First-principles data

Calculations on B3SeS4 (P21/m) with HSE06+D3 yield a volume per atom of 21.1 A^3/atom. With r²SCAN, we obtain for NaBa2CuO3 (P4/mmm) a volume per atom of 19.2 A^3/atom. With r²SCAN+rVV10, we obtain for niobium(II) iodide (F-43m) a volume per atom of 29.4 A^3/atom. With r²SCAN, we obtain for AgAl5S8 (F-43m) a volume per atom of 18.5 A^3/atom. With PBE, we obtain for YMnO4 (I41/amd) a volume per atom of 13.4 A^3/atom. With r²SCAN, we obtain for filled skutterudite CeFe4Sb12 a volume per atom of 22.4 A^3/atom. Calculations on MgO2H2(O2) (P21/c) (no spin) with r²SCAN yield a volume per atom of 7.8 A^3/atom. With r²SCAN+U, we obtain for Hg2NiWO6 (P312) a volume per atom of 14.4 A^3/atom.